| Crystal | Space group | System | Theory | Remark | Result |
|---|---|---|---|---|---|
| CGeSi₂ | Cm, monoclinic | - | DFT-PBE | - | density of states within about 0.2 eV of the Fermi level 0.131 states/eV per atom |
| (110)-oriented L21 Co₂SnTi surface | - | t_film = 8.5 Å | DFT-PBE | - | density of states within about 0.2 eV of the Fermi level 0.764 states/eV per atom; spin polarisation near the Fermi level 6.59 %; largest spin moment on one atom 0.690 μB |
| S₂V | P6₃/mmc, hexagonal | 2D slab, thickness of 4 layers | DFT-PBEsol | - | density of states within about 0.2 eV of the Fermi level 0.686 states/eV per atom; spin polarisation near the Fermi level -17.77 %; largest spin moment on one atom 0.496 μB |
| TiNiSi2 | - | (001) film, about 10 Å thick (on the ordered crystal's own axes) | DFT-r2SCAN | - | density of states within about 0.2 eV of the Fermi level 0.569 states/eV per atom |
| (110)-oriented LaMgSi surface | I4₁md, tetragonal | t_film = 7.7 Å | DFT (LDA) | - | density of states within about 0.2 eV of the Fermi level 0.686 states/eV per atom |
| MoRuN2 | P63/mmc | (11-20) surface, 4.3 Å film | r²SCAN+rVV10 | - | density of states within about 0.2 eV of the Fermi level 0.735 states/eV per atom |
| (010)-oriented Ge₅SiW₃ surface | Fmm2, orthorhombic | t_film = 14.1 Å | DFT-r2SCAN | - | density of states within about 0.2 eV of the Fermi level 0.544 states/eV per atom |
| O₂V(B) | - | (001) surface, t_film = 6.2 Å | DFT-r2SCAN | - | density of states within about 0.2 eV of the Fermi level 0.278 states/eV per atom; spin polarisation near the Fermi level 100 %; largest spin moment on one atom 0.835 μB |
| (112̄0)-oriented MoN₂Zr surface | P6̄m2, hexagonal | t_film = 4.5 Å | DFT-PBEsol | - | density of states within about 0.2 eV of the Fermi level 0.629 states/eV per atom |
| NiCuAl | P3m1 | (11-20) surface, 6.7 Å film | DFT-PBE | - | density of states within about 0.2 eV of the Fermi level 0.639 states/eV per atom |
| HfSe₄Ti | C2/m, monoclinic | 2D slab, thickness of 2 layers | DFT (LDA) | doubtful | density of states within about 0.2 eV of the Fermi level 0.178 states/eV per atom |
| γ-AlTi | P4/mmm, tetragonal | - | AM05 | - | density of states within about 0.2 eV of the Fermi level 0.925 states/eV per atom; mean Fermi velocity 3.661 10⁵ m/s |
| In₂NSb | R3m, rhombohedral | - | DFT-PBEsol | - | density of states within about 0.2 eV of the Fermi level 0.382 states/eV per atom |
| (101̄0)-oriented GeSn surface | P3̄m1, trigonal | H-passivated thin film, t = 11.1 Å | DFT-PBEsol | doubtful | density of states within about 0.2 eV of the Fermi level 0.049 states/eV per atom |
| ε-Ag₃Sn | Pmmn, orthorhombic | - | r²SCAN+rVV10 | - | density of states within about 0.2 eV of the Fermi level 0.278 states/eV per atom |
| In₂Te₃ | R3̄m, rhombohedral | 2D slab, thickness of 2 layers | PBEsol+D3(BJ) | - | density of states within about 0.2 eV of the Fermi level 0.371 states/eV per atom |
| (110)-oriented L10 CoPt surface | - | t_film = 3.8 Å | DFT-PBEsol | - | density of states within about 0.2 eV of the Fermi level 1.549 states/eV per atom; spin polarisation near the Fermi level -74.43 %; largest spin moment on one atom 2.000 μB |
| (001)-oriented Ge₂MnRe surface | P2₁, monoclinic | t_film = 14.4 Å | DFT-r2SCAN | - | density of states within about 0.2 eV of the Fermi level 0.525 states/eV per atom; spin polarisation near the Fermi level 1.16 %; largest spin moment on one atom 3.203 μB |
| 2H-S₂Ta | P6₃/mmc, hexagonal | 2D slab, thickness of 3 layers | DFT-PBE | - | density of states within about 0.2 eV of the Fermi level 0.743 states/eV per atom |
| (001)-oriented C49 Si₂Ti surface | - | t_film = 3.5 Å | PW91 | - | density of states within about 0.2 eV of the Fermi level 0.704 states/eV per atom |
| C₃HfVW | P3m1, trigonal | - | DFT-PBE | - | density of states within about 0.2 eV of the Fermi level 0.463 states/eV per atom; shear modulus (Hill average) 177.7 GPa; Young's modulus (Hill average) 442.7 GPa; elastic constant C11 504.5 GPa; elastic constant C12 128.9 GPa; elastic constant C13 219.8 GPa |
| (010)-oriented NbSi₄W surface | Cmmm, orthorhombic | t_film = 8.0 Å | r²SCAN+rVV10 | - | density of states within about 0.2 eV of the Fermi level 0.382 states/eV per atom |
| (001)-oriented Nb₅Sb₄ surface | I4/m, tetragonal | t_film = 7.1 Å | DFT-PBE | - | density of states within about 0.2 eV of the Fermi level 0.870 states/eV per atom |
| (110)-oriented Al₂NiRh surface | P4/mmm, tetragonal | t_film = 8.4 Å | DFT-PBE | - | density of states within about 0.2 eV of the Fermi level 0.472 states/eV per atom |